| compound | system | theory | remark | result |
|---|---|---|---|---|
| methyl-terminated amorphous SiO2 with residual OH (2.8 Si-CH3 and 1.4 OH per nm²), a model of SiOCH | reaction OH* + imidazole → N2C3H3* + H2O, 1.45 nm² supercell, gas pressure 10 Pa | transition-state theory on r2SCAN+rVV10 | this method missed its lab check on sticking probabilities; one patch of a glass that a learned potential made; the slab may have a lower form | lg(r_net / s⁻¹) per site, competing pathways excluded, T = 150 °C -15.8; lg(r_net / s⁻¹) per site, competing pathways excluded, T = 250 °C -12.8; lg(r_net / s⁻¹) per site, competing pathways excluded, T = 350 °C -10.8; lg(r_net / s⁻¹) per site, competing pathways excluded, T = 450 °C -9.4 |
| Ru(0001) (clean surface) | reaction HfCp(NMe2)3 → C11H22HfN3* + H* (by C-H scission; HfCp(NMe2)3 = (cyclopentadienyl)tris(dimethylamido)hafnium) at a full inhibitor layer of hexafluoroacetylacetone (enol) (bound by Hhfac → C5HO2F6* + ½ H2; 2.5 per nm²), 1.57 nm² supercell, gas pressure 10 Pa | transition-state theory on optB88-vdW//r2SCAN+rVV10 | not checked against measurements; a product has no bond to the surface, and might desorb; an unconfirmed saddle; assumes that the H is carried off; the inhibitors move aside, over an unknown barrier; with estimated vibrations | lg(r_net / s⁻¹) per site, competing pathways excluded, T = 150 °C -1.2; lg(r_net / s⁻¹) per site, competing pathways excluded, T = 250 °C -2.3; lg(r_net / s⁻¹) per site, competing pathways excluded, T = 350 °C -3.0 |
| amorphous Si3N4 with 4.3 NH2 and 4.3 NH per nm² | reaction [CH3O3S]* + MoCl5 → Cl* + [CH3O3S]MoCl4 at a full inhibitor layer of methanesulfonic acid (bound by MeSO3H + NH2* → CH3SO3* + NH3; 3.4 per nm²), less one molecule per cell,, 1.16 nm² cell, gas at 10 Pa | transition-state theory on rev-vdW-DF2//r2SCAN+rVV10 | not checked against measurements; from a constrained structure, not a true saddle; its edge-sharing tetrahedra may be unusually reactive; one patch of a glass that a learned potential made; the slab has a lower form; with estimated vibrations | lg(r_net / s⁻¹) per site, competing pathways excluded, T = 250 °C -21.0; lg(r_net / s⁻¹) per site, competing pathways excluded, T = 400 °C -16.8; lg(r_net / s⁻¹) per site, competing pathways excluded, T = 550 °C -14.1 |
| amorphous HfO2 surface with an OH density of 6.7 nm⁻² | reaction O-H* + HfCp(NMe2)3 → O-Hf(C5H5)(NMe2)2* + HNMe2 (HfCp(NMe2)3 = (cyclopentadienyl)tris(dimethylamido)hafnium) at a full inhibitor layer of butanoic acid (bound by nPrCOOH + OH* → C4H7O2* + H2O; 5.0 per nm²), less one molecule per cell,, 1.19 nm² supercell, gas pressure 10 Pa | transition-state theory on r2SCAN+rVV10 | not checked against measurements; a surface atom is drawn up, over an unknown barrier; an unconfirmed saddle; one patch of a glass that a learned potential made; with estimated vibrations | lg(r_net / s⁻¹) per site, competing pathways excluded, T = 150 °C -15.9; lg(r_net / s⁻¹) per site, competing pathways excluded, T = 250 °C -13.8; lg(r_net / s⁻¹) per site, competing pathways excluded, T = 350 °C -12.3 |
| bare Cu(111) | reaction Hf(NMe2)4 → C8H23HfN4* + H* (by C-H scission; Hf(NMe2)4 = tetrakis(dimethylamido)hafnium) at a full inhibitor layer of pyrrole (bound by pyrrole → C4H4N* + ½ H2; 4.0 per nm²), less one molecule per cell,, 1.48 nm² cell, gas at 10 Pa | transition-state theory on rev-vdW-DF2//r2SCAN+rVV10 | not checked against measurements; assumes that the H is carried off; with estimated vibrations | lg(r_net / s⁻¹) per site, competing pathways excluded, T = 150 °C -4.2; lg(r_net / s⁻¹) per site, competing pathways excluded, T = 250 °C -4.4; lg(r_net / s⁻¹) per site, competing pathways excluded, T = 350 °C -4.6 |
| amorphous Ta2O5 with 4.7 OH per nm² | reaction [C5H7O2]* + HfCl4 → Cl* + [C5H7O2]HfCl3* at a full inhibitor layer of acetylacetone (enol) (bound by Hacac + OH* → C5H7O2* + H2O; 3.1 per nm²), 1.27 nm² cell, gas at 10 Pa | transition-state theory on ωB97M-V//r2SCAN+rVV10 | not checked against measurements; from a constrained structure, not a true saddle; in the adsorbed product the ligand only bridges to the surface; one patch of a glass that a learned potential made; the product can fall back, so it assumes a further step that takes 1 s; the slab has a lower form; the top may be a constrained point on the way into the layer; with estimated vibrations | lg(r_net / s⁻¹) per site, competing pathways excluded, T = 150 °C -8.3; lg(r_net / s⁻¹) per site, competing pathways excluded, T = 250 °C -6.7; lg(r_net / s⁻¹) per site, competing pathways excluded, T = 350 °C -5.6 |
| W(110) (clean surface) | reaction MoCp2H2 → MoH(C5H5)2* + H* (MoCp2H2 = bis(cyclopentadienyl)dihydridomolybdenum) at a full inhibitor layer of acetic acid (bound by AcOH → C2H3O2* + ½ H2; 7.4 per nm²), less one molecule per cell,, 1.48 nm² supercell, gas pressure 10 Pa | transition-state theory on optB88-vdW//r2SCAN+rVV10 | not checked against measurements; from a constrained structure, not a true saddle; its electronic state is in doubt; the final products' energy is unknown; the inhibitors move aside, over an unknown barrier; with estimated vibrations | lg(r_net / s⁻¹) per site, competing pathways excluded, T = 150 °C -34.1; lg(r_net / s⁻¹) per site, competing pathways excluded, T = 250 °C -27.7; lg(r_net / s⁻¹) per site, competing pathways excluded, T = 350 °C -23.4 |
| amorphous Al2O3 with 7.2 OH per nm² | reaction O-H* + MoO2Cl2 → O-MoO2Cl* + HCl at a full inhibitor layer of pivalic acid (bound by tBuCOOH + OH* → C5H9O2* + H2O; 3.6 per nm²), 1.11 nm² cell, gas at 10 Pa | transition-state theory on HSE06-D3(BJ)//r2SCAN+rVV10 | not checked against measurements; a higher saddle may lie on the way; from a constrained structure, not a true saddle; one patch of a glass that a learned potential made; other bonds change too; the slab has a lower form; the true top may be higher; with estimated vibrations | lg(r_net / s⁻¹) per site, competing pathways excluded, T = 250 °C -24.4; lg(r_net / s⁻¹) per site, competing pathways excluded, T = 400 °C -19.0; lg(r_net / s⁻¹) per site, competing pathways excluded, T = 550 °C -15.5 |
| Mo(110) (clean surface) | reaction HfCl4 → HfCl4* (between the inhibitors) at a full inhibitor layer of (dimethylamino)trimethylsilane (bound by SiMe3(NMe2) → SiC5H14N* + ½ H2; 2.0 per nm²), 1.54 nm² supercell, gas pressure 10 Pa | transition-state theory on optB88-vdW//r2SCAN+rVV10 | not checked against measurements; from a constrained structure, not a true saddle; the inhibitors move aside, over an unknown barrier; the top may be a constrained point on the way into the layer; with estimated vibrations | lg(r_net / s⁻¹) per site, competing pathways excluded, T = 150 °C 1.4; lg(r_net / s⁻¹) per site, competing pathways excluded, T = 250 °C 0.4; lg(r_net / s⁻¹) per site, competing pathways excluded, T = 350 °C -1.7 |
| bare TiN(100) slab | reaction [C5H7O2]* + MoF6 → F* + [C5H7O2]MoF5* at a full inhibitor layer of acetylacetone (enol) (bound by Hacac → C5H7O2* + ½ H2; 3.4 per nm²), 1.78 nm² supercell, gas pressure 10 Pa | transition-state theory on r2SCAN+rVV10 | not checked against measurements; each molecule is taken to wait as the bound ion; from a constrained structure, not a true saddle; its electronic state is in doubt; the adsorbed precursor is ionized, so this holds only at about one per cell; the final products' energy is unknown; with estimated vibrations | lg(r_net / s⁻¹) per site, competing pathways excluded, T = 250 °C -16.0; lg(r_net / s⁻¹) per site, competing pathways excluded, T = 400 °C -9.8; lg(r_net / s⁻¹) per site, competing pathways excluded, T = 550 °C -5.9 |